Computed values

| Formula | Space group | Method | Semilocal electron affinity [eV] | Semilocal ionisation energy [eV] |
|---|---|---|---|---|
| Li₂MgB₄C₄(1 0 0) surface | P2₁/m | r2SCAN+rVV10 | 1.12 | 1.95 |